DFT results

Calculations on neutral tin on the selenium site in monoclinic SSeSn [C2, No. 5] (pure-element reservoirs, 36-atom supercell) with DFT-r2SCAN (remark: doubtful: it includes the strain energy of another functional's geometry) yield a formation energy of 1.24 eV.

Calculations on neutral indium on the antimony site in monoclinic As3B2In2Sb [Cm, No. 8] (pure-element reservoirs, 48-atom supercell) with WC (remark: doubtful: it includes the strain energy of another functional's geometry) yield a formation energy of -0.49 eV.

Calculations on neutral germanium on the nickel site (site 2 of 3) in monoclinic Ge8Ni3Pd2Ru3 [Pm, No. 6] (pure-element reservoirs, 32-atom supercell) with r2SCAN-L (remark: doubtful: it includes the strain energy of another functional's geometry) yield a formation energy of 2.63 eV.

With DFT-PBEsol, we obtain for neutral silver on the antimony site in monoclinic silver antimonate [C2/m, No. 12] (pure-element reservoirs, 30-atom supercell) a formation energy of 5.78 eV.

With HSE06+D3(BJ), we obtain for a neutral Se-on-Sb antisite (site 2 of 4) in Bi2Sb4Se4Te5 [P1] (30-atom cell, from the pure elements) (remark: doubtful: it includes the strain energy of another functional's geometry) a formation energy of 1.40 eV.

Calculations on a neutral vacant aluminum site in tetragonal Al2CuSe4 [P-42m, No. 111] (pure-element reservoirs, 28-atom supercell) with PET-OMat-S (machine-learned potential) yield a formation energy of 3.01 eV.

With DFT (LDA), we obtain for a neutral vacant tin site in trigonal Ga2MgO6Sn [P-3m1, No. 164] (pure-element reservoirs, 40-atom supercell) (remark: doubtful: it includes the strain energy of another functional's geometry) a formation energy of 10.37 eV.

Calculations on a neutral vacant zinc site (site 2 of 2) in rhombohedral MgRh4Zn3 [R-3m, No. 166] (pure-element reservoirs, 32-atom supercell) with DFT-PBEsol yield a formation energy of 3.36 eV.

Calculations on a neutral In vacancy (site 7 of 7) in In7AlAs5Sb3 [Pm] (32-atom cell, from the pure elements) with DFT-HSE06 (remark: doubtful: it includes the strain energy of another functional's geometry) yield a formation energy of 2.98 eV.

With rVV10, we obtain for neutral tellurium on the antimony site (site 2 of 3) in triclinic SbScSeTe2 [P1, No. 1] (pure-element reservoirs, 30-atom supercell) a formation energy of 0.97 eV.

Calculations on neutral platinum on the copper site (site 5 of 5) in orthorhombic Cu11NiPt4 [Fmmm, No. 69] (pure-element reservoirs, 32-atom supercell) with AM05 (remark: doubtful: it includes the strain energy of another functional's geometry) yield a formation energy of 0.07 eV.

Calculations on a neutral Mg-on-Sn antisite in MgAu2Sn [P4/mmm] (32-atom cell, from the pure elements) with DFT-HSE06 (remark: doubtful: it includes the strain energy of another functional's geometry) yield a formation energy of -0.95 eV.

Calculations on a neutral boron interstitial in triclinic As3Ge2SeY6 [P-1, No. 2] (pure-element reservoirs, 36-atom supercell) with DFT (LDA) (remark: doubtful: it includes the strain energy of another functional's geometry) yield a formation energy of 0.23 eV.

With DFT (LDA), we obtain for a neutral vacant iodine site (site 3 of 3) in orthorhombic ClI2Zr [Amm2, No. 38] (pure-element reservoirs, 32-atom supercell) (remark: doubtful: it includes the strain energy of another functional's geometry) a formation energy of 3.62 eV.

Calculations on a neutral vacant ruthenium site in tetragonal Al5NiPt2Ru2 [P4/mmm, No. 123] (pure-element reservoirs, 40-atom supercell) with r2SCAN-L (remark: doubtful: it includes the strain energy of another functional's geometry) yield a formation energy of 1.56 eV.

With SevenNet-0 (machine-learned potential), we obtain for a neutral Ti interstitial in Ti6FeIn2 [P-62m] (27-atom cell, from the pure elements) a formation energy of 1.44 eV.

With DFT-r2SCAN, we obtain for a neutral As vacancy (site 4 of 5) in GaAl5As5Sb [Pm] (48-atom cell, from the pure elements) a formation energy of 4.56 eV.

Calculations on a neutral vacant germanium site (next to 2 Ge and 2 Si) in monoclinic Ge4Si3Sn5 [Cm, No. 8] (pure-element reservoirs, 36-atom supercell) with DFT-PBEsol yield a formation energy of -0.06 eV.

With r2SCAN+SOC, we obtain for a neutral vacant lanthanum site in tetragonal Au3Ga4La2Mg [P-4m2, No. 115] (pure-element reservoirs, 30-atom supercell) (remark: doubtful: it includes the strain energy of another functional's geometry) a formation energy of 4.30 eV.

With DFT (LDA), we obtain for neutral cadmium on the zinc site (site 1 of 2) in orthorhombic CdHgS3Zn [Pmm2, No. 25] (pure-element reservoirs, 24-atom supercell) a formation energy of 0.60 eV.

Calculations on a neutral Zn-on-Co antisite in Co2ZnSn4 [R-3m] (28-atom cell, from the pure elements) with DFT-r2SCAN yield a formation energy of 0.33 eV.

With revTPSS, we obtain for a neutral vacant nitrogen site in monoclinic C2N2PbS2 [C2/c, No. 15] (pure-element reservoirs, 28-atom supercell) (remark: doubtful: it includes the strain energy of another functional's geometry) a formation energy of 2.66 eV.

Calculations on a neutral vacant molybdenum site (next to 11 Al and 1 Ti) in monoclinic Al8Mo2Ti [Cm, No. 8] (pure-element reservoirs, 33-atom supercell) with DFT-PBEsol yield a formation energy of 1.87 eV.

Calculations on neutral scandium on the magnesium site (next to 2 La, 10 Mg and 2 Sc) in tetragonal LaMg6Sc [P4/mmm, No. 123] (pure-element reservoirs, 32-atom supercell) with r2SCAN+D3(BJ) yield a formation energy of 0.55 eV.

Calculations on neutral palladium on the selenium site in orthorhombic K2Pd3Se4 [Fddd, No. 70] (pure-element reservoirs, 36-atom supercell) with MACE-MPA-0 (machine-learned potential) yield a formation energy of 2.04 eV.

Calculations on neutral tin on the silicon site (3-fold site) in hexagonal C2GeSi2Sn [P6_3mc, No. 186] (pure-element reservoirs, 36-atom supercell) with PET-OMAD-S (machine-learned potential) yield a formation energy of 0.07 eV.

With MACE-MPA-0 (machine-learned potential), we obtain for neutral magnesium on the cadmium site (site 1 of 3) in monoclinic Cd5MgTe6 [P2, No. 3] (pure-element reservoirs, 24-atom supercell) a formation energy of -0.79 eV.

Calculations on a neutral Cu vacancy in YCuSe2 [P21/c] (32-atom cell, from the pure elements) with DFT-r2SCAN yield a formation energy of 0.40 eV.

Calculations on neutral selenium on the sulfur site in triclinic CdPb3SSe3 [P1, No. 1] (pure-element reservoirs, 32-atom supercell) with DFT-r2SCAN yield a formation energy of 0.02 eV.

With DFT-PBEsol, we obtain for a neutral vacant yttrium site (next to 6 S) in trigonal S2SeY3 [P-3m1, No. 164] (pure-element reservoirs, 24-atom supercell) (remark: doubtful) a formation energy of 1.62 eV.

Calculations on a neutral C interstitial in Ta3W13 [Amm2] (32-atom cell, Ta-rich) with PET-OMAD-S (machine-learned potential) yield a formation energy of 1.02 eV.

With PET-OMAD-S (machine-learned potential), we obtain for a neutral vacant palladium site in cubic LiPd2 [Fd-3m, No. 227] (lithium-rich, 24 atoms/cell) a formation energy of 1.22 eV.